Computed values

ZrV₃C₄ (zirconium vanadium carbide) (space group Pm3̄m) was studied in LDA, where its atomic volume equals 9.6 Å³ per atom. BaAgSn₃ intermetallic (space group I4mm) was studied in vdW-DF, where its formation energy from the elements equals -0.40 eV/atom. Within LDA, zirconium tetrachloride (space group I4̄2m) (at 2 gigapascals) is found to have a frequency of the lowest Γ-point optical mode (negative values denote imaginary frequencies) of 82.29 cm^-1. Within PBEsol+DMFT, NbIr intermetallic (space group P2₁/m) is found to have a theoretical bandgap energy of 0.00 eV. Experimentally, NbIr (phase not stated) has a band gap of 0 eV (a metal, no gap). GaSeS (space group Pmna) was studied in PBEsol (remark: doubtful: it relaxed to a cell whose proportions differ from the given one's by over 8%), where its transverse acoustic velocity vT in polycrystalline form equals 1.941 km s⁻¹ and its Debye temperature from elastic wave velocities equals 226.2 K. Within r²SCAN, tricopper silicide (space group I4/mmm) is found to have a product of resistivity and electron mean free path in the ab plane of 8.838 10⁻¹⁶ Ω m² and a product of resistivity and electron mean free path along the c direction of 10.10 10⁻¹⁶ Ω m². Within LDA, half-Heusler YNiBi (space group F4̄3m) is found to have an atomic volume of 21.0 Å³ per atom. Within rSCAN, Au₄AgSn₃ intermetallic (space group Pmm2) is found to have a density of states within about 0.2 eV of the Fermi energy of 0.368 states/eV per atom. Within r²SCAN, CuAl2-type Zr₂Ni (under uniaxial strain of +2.25% in the [110] direction, other dimensions fixed) is found to have a frequency of the lowest Γ-point optical mode (negative values denote imaginary frequencies) of 118.1 cm^-1. Within PBEsol, Al₂LaPtGa intermetallic (space group I4mm) is found to have a frequency of the lowest Γ-point optical mode (negative values denote imaginary frequencies) of 79.48 cm^-1, a phonon contribution to the basal-plane electrical resistivity at room temperature of 24.13 uOhm cm, a ρph(300 K) along c of 45.95 uOhm cm, an electron-phonon coupling strength λ of 0.474 and an electronic mean free path at room temperature of 6.587 nm. Within rVV10, ordered W₀.₇₅Mo₀.₂₅C (space group Cmm2) is found to have an atomic volume of 10.7 Å³ per atom. ordered Sc₀.₅In₀.₅N (space group P3m1) (-1.5% uniaxial deformation along [11̄00]) was studied in LDA, where its strain energy per atom equals 1.366 meV/atom and its uniaxial normal stress (compression negative) equals -1.982 GPa.